{"compound": "MgZnSe2", "space_group": "Pmc2_1", "system": "Zn(Se), 2b site (0.5, 0.34, 0.87)", "method": "r2SCAN+rVV10 with HSE06 band edges", "remark": "further charges may be stable", "emission width at 300 K (electron capture at charge +2) [eV]": 0.46}
{"compound": "MgAl2TiO6", "space_group": "R3", "system": "Al(Ti)", "method": "r2SCAN with HSE06 band edges", "emission width at 300 K (electron capture at charge 0) [eV]": 0.77}